At the BEEF-vdW on rescaled rev-vdW-DF2 geometries level, Pd in place of one Rh atom in the top plane of the Rh(110) surface (remark: the same calculation in rev-vdW-DF2 missed its lab check on pure metals) shows a substitution energy (Pd taken from solid Pd, Rh returned to solid Rh) of -0.31 eV and a segregation energy (from the like site 5.2 Å deep, negative if this site is favored) of -0.62 eV.

According to r2SCAN on HSE06 geometries, a Nb atom occupying a Hf lattice site adjacent to a Sc atom occupying a Hf lattice site in monoclinic HfO2 (charge +1, spin 1/2, about C1 symmetry, nucleus: Sc with 7 O at 2.12 to 2.28 Å, part of the defect, 2.19 Å from the atom with the most spin) has a net spin on the atom (in its Voronoi cell) of -0.009 electrons.

According to optB88-vdW//rev-vdW-DF2, the splitting of adsorbed CH3O into adsorbed HCHO and one hydrogen adatom on the nitrogen-terminated (10-11) plane of epsilon-phase TaN (remark: the same calculation in rev-vdW-DF2 missed its lab check) has an activation barrier from the adsorbed reactant of 1.23 eV.

At the DFT-PBEsol level, Mo_5 cluster on the clean GaN(10-10) surface (putative global minimum, unreacted with the surface) (remark: the same calculation in r2SCAN+rVV10 missed its lab check; the intact adatom is only metastable) shows a binding energy per atom against isolated adatoms (positive if bound) of 1.66 eV.

According to optB86b-vdW on r2SCAN geometries, Fe interstitial migration in ZrC (space group Fm-3m) has a magnetic moment of Fe (at the transition state) of 0.65 μB.

According to r2SCAN+rVV10, α-quartz SiO2(0001) with 9.7 F per nm² and adsorbed NH2 (non-dissociative adsorption, θ = 0.70 nm⁻²) (remark: not checked against measurements) has an adsorption energy (negative if bound) of -0.46 eV.

At the r2SCAN+rVV10 level, a C atom (in CH3Zn; bonded to 3 H and Zn) of reacted ZnMe2 (split into CH3Zn (on Ru) and CH3 (on Ru)) on (2×2)-O/Ru(0001) (0.25 ML, hcp hollow) (coverage = 0.99/nm2) (remark: other products may be lower) shows a bond length C-H of 1.09 Å, a bond length C-Zn of 1.93 Å and a height above the adsorbate-free surface's top heavy atom of 3.0 Å.

According to HISS, an O vacancy near the interface of SiO2 on Si0.75Ge0.25(001) strained to Si (5.7 Å into the amorphous SiO2 from interface 1, total charge 0, reaction: Si-Si + a free H atom → Si• + H-Si, or a bridge of H) (remark: one path at one site in one model; may include a change elsewhere in the stack; not checked against measurements) has a forward barrier of 0.05 eV, a reverse barrier of 2.09 eV and a reaction energy (final less initial state) of -2.04 eV.

According to RPBE//rev-vdW-DF2, the reaction AlH3(N(CH3)3)* → AlH3* + N(CH3)3* on Al/Sc-terminated Al3Sc(111) precovered with 3.0 (Cp) per nm² (surface cell area 2.03 nm²) (remark: may include a further rebuilding of the surface; no saddle was found on the path) has an energy of the proposed path's top relative to the gas-phase reactant of 0.40 eV.

At the BEEF-vdW on rescaled rev-vdW-DF2 geometries level, outward diffusion of Cl at the Ti(0001) surface (1.9 Cl atoms/nm², from its most stable site 2.15 to 4.3 Å deep to that up to 2.15 Å deep) (remark: not checked against measurements; magnetic, but relaxed without spin; a whole plane shifted sideways, so it may depend on the slab's size; not the effective barrier, as the route passes a lower minimum that would trap the atom) shows an energy of the saddle point relative to the starting site (without zero-point energy) of 1.64 eV.

According to DFT-r2SCAN, an O atom (bonded to 2 In and 2 Zn; 2.93 Å from the defect) at an O vacancy holding one H (charge +1; as H on metal; the missing O was bonded to 4 Zn; nearest metals Zn at 1.9 Å, Zn at 2.0 Å, Zn at 2.0 Å, Zn at 2.6 Å and In at 3.0 Å) in non-crystalline In-Zn oxide of metal composition In:Zn = 1:5 (remark: not checked against measurements; a learned potential made the glass; without the cell's charged background, about 0.2 eV higher per unit of positive charge; with the core hole its sign may differ) has an initial-state O 1s binding-energy shift (relative to its element's mean in the defect-free film) of 0.13 eV and an initial-state O 1s binding-energy shift (relative to the same atom without the defect) of 0.17 eV.

At the DFT-r2SCAN level, one impact of a neutral 25 eV Ar atom on Si(111), with one H on each top Si atom (incident along the normal, aimed at a point 0.1 Å from the highest Si atom, on a line that passes 0.10 Å from H 1.5 Å above the top and 0.10 Å from Si at the top, slab at 0 K) (remark: not checked against measurements; one trajectory, not a mean) shows a lasting energy change (of the relaxed slab and whatever left it, at rest, over the untouched slab and the free projectile) of 9.24 eV.

According to r2SCAN ΔSCF on r2SCAN+rVV10 geometries, a C atom (bonded to H, 2 C and Ru, and to W of the surface; one of 2 alike) of intact adsorbed RuCp2 on clean W(110) surface (coverage = 0.88/nm2) (remark: its lab check passed, but had no case like this; partly dissociated, with a bond stretched by over 18%) has a core-level C 1s binding energy (from the Fermi level, calibrated to one measured line) of 284.26 eV.

At the TASK level, a Ga vacancy near the interface of pseudomorphic Al0.5Ga0.5N on GaN(0001) (3.5 Å into the Al0.5Ga0.5N from interface 2, the N face, (000-1), of GaN against Al0.5Ga0.5N, at a site bonded to 4 N) (remark: one site in one model; one charge is only metastable; the defect moves or rebonds away from this site; a broken-symmetry spin state; the same calculation in HSE06 missed its lab check) shows a transition level above valence band of GaN (+2/+1) of -0.79 eV.

At the PBEsol on r2SCAN geometries level, a Ge atom occupying a Si lattice site in IrSi (space group Pnma) (chemical-potential range limited by precipitation of the pure elements or by vacancies forming spontaneously, without other compounds as competing phases) (remark: not checked against measurements) shows a solution energy (Ir-rich, Ge from bulk Ge) of -0.66 eV and a solution energy (Si-rich, Ge from bulk Ge) of 0.80 eV.

According to a mean-field microkinetic model on rev-vdW-DF2 (worse than guessing on published processes), thermal ALD of Mo on Mo(321) using bis(ethylbenzene)molybdenum followed by HCOOH (doses: 10 Pa for 2 s then 100 Pa for 10 s, with 5 s purges, PhEt: ethylbenzene) (remark: this model missed its lab check; every site acts as a step edge in the model; the precursor already loosens a ligand as it lands; the model has no sink for the precursor's carbon, so any that stays limits growth; saturation is unsure, as dense layers rebuild the surface; no growth of Mo, with solid MoC favoured; that may be false, as this functional puts deposition too far uphill) has a net Mo growth per cycle (100 °C) of 0.00 atoms/nm².

At the transition-state theory on rev-vdW-DF2//r2SCAN+rVV10 level, the reaction O-ZnMe* + H2O → O-Zn(OH)* + CH4 (co-reactant's ligand exchange; following O-H* + ZnMe2 → O-ZnMe* + CH4; the grafted Zn is bonded to one O and one OH of the surface) on hydroxylated rutile SnO2(110) with 4.7 on-top OH and 4.7 bridging OH per square nanometre (1.29 nm² surface cell) (remark: r2SCAN+rVV10 missed its lab check on barriers; sensitive to the slab's thickness) shows a log10 of the rate of crossing the barrier in s⁻¹ (from the gas at 1 Torr, per free site, 100 °C) of -4.2, a log10 of the rate of crossing the barrier in s⁻¹ (from the gas at 1 Torr, per free site, 200 °C) of -3.2, a log10 of the rate of crossing the barrier in s⁻¹ (from the gas at 1 Torr, per free site, 300 °C) of -2.5, a log10 of the rate of crossing the barrier in s⁻¹ (from the gas at 1 Torr, per free site, 400 °C) of -2.0, a log10 of the rate constant of crossing the barrier in s⁻¹ (from the adsorbed state, 100 °C) of -1.5 and a log10 of the rate constant of crossing the barrier in s⁻¹ (from the adsorbed state, 200 °C) of 1.4.

At the RPBE//r2SCAN+rVV10 level, the reaction F(g) → F(surface) on initially bare 4H-SiC(11-20) after adsorption of 22.4 F per nm² (1.07 nm² surface cell) (remark: r2SCAN+rVV10 missed its lab check on metals; a rebuilt layer, which a real surface needn't reach) shows a mean reaction energy (from zero up to this coverage) of -4.67 eV.

At the rev-vdW-DF2 level, the band of the Mo-O stretch of O bonded to Mo (the lower in wavenumber of 2 such; one mode per cell) at the reacting site after the step O-H* + O-MoO2Cl* → (O)2MoO2* + HCl (earlier: MoO2Cl2 binds at O-H and loses Cl as HCl) on amorphous InGaZnO4 with 6.9 OH per nm² (1.2 nm² cell) (remark: such values missed their lab check in r2SCAN+rVV10; one small patch, and a learned potential made the glass; the product may have lower forms) shows a harmonic wavenumber of 895 cm-1.

At the DFT-r2SCAN level, diffusion of the pair of substitutional Ni and a vacancy on Si sites along the (131) twin boundary in C54 TiSi2 (with a the shortest axis and c the longest) (remark: not checked against measurements) shows a migration barrier (along [10-1]) of 1.50 eV, a migration barrier (in the plane, perpendicular to [10-1]) of 1.68 eV, a migration barrier in the easiest direction minus the bulk's of 0.65 eV and a migration barrier in the easiest direction minus the bulk's, plus the segregation energy of -1.40 eV.

At the DFT-r2SCAN level, a Zn atom (bonded to 4 O; 2.86 Å from the defect) at an O vacancy holding one H (charge +1; as H on metal; the missing O was bonded to 2 In and 2 Zn; nearest metals In at 1.8 Å, In at 2.1 Å, Zn at 2.4 Å, Zn at 2.7 Å and Zn at 2.9 Å) in In-Ga-Zn oxide (amorphous, 5:1:6 metal atomic ratio) (remark: not checked against measurements; a learned potential made the glass; includes a lasting rearrangement of the glass; without the cell's charged background, about 0.2 eV higher per unit of positive charge; with the core hole its sign may differ) shows an initial-state Zn 1s binding-energy shift (relative to its element's mean in the defect-free film) of -0.12 eV and an initial-state Zn 1s binding-energy shift (relative to the same atom without the defect) of -0.09 eV.

At the RPBE//r2SCAN+rVV10 level, the reaction Sc* + CH3COOH(g) → Sc(CH3COO)* + H* (on O) at a top Sc atom (originally bonded to 5 O) on pristine bixbyite Sc2O3(111) surface (1.67 nm² surface cell) (remark: not checked against measurements; a state may be metastable) shows a reaction energy of the ligand's uptake of -1.29 eV.

At the DFT (LDA) level, a bilayer of GaSe-type Ga2SSe (Se-Ga-Ga-S from the bottom) on GaS sliding from AbbA BccB to AbbA CaaC stacking (site order bottom to top, uppercase = anion, coherently strained layers) (remark: not checked against measurements) shows a lattice constant of 3.574 Å, a change in the electrostatic potential step (vacuum above minus below) of 50.0 mV, a switchable 2D polarization (half the magnitude of the change in the vertical dipole per area) of 0.221 pC/m, a sliding barrier (out of AbbA CaaC stacking) of 14.42 meV per unit cell, a sliding barrier per area (out of AbbA CaaC stacking) of 1.303 meV/Å² and a sliding barrier (out of AbbA BccB stacking) of 10.95 meV per unit cell.

According to RPBE//r2SCAN+rVV10, the reaction O-H* + Ti(NEt2)4 → O-Ti(NEt2)3* + HNEt2 (first ligand exchange) on hydroxylated anatase TiO2(001), with 4.7 terminal OH per nm² (1.28 nm² cell) (remark: not checked against measurements) has a reaction energy (from the separated reactants to the separated products) of -0.32 eV, a reaction energy (from the separated reactants to the separated products, at the best site found) of -0.68 eV, a reaction energy (from the separated reactants to the adsorbed products, before desorption) of 0.92 eV and a desorption energy of the gaseous product of -1.24 eV.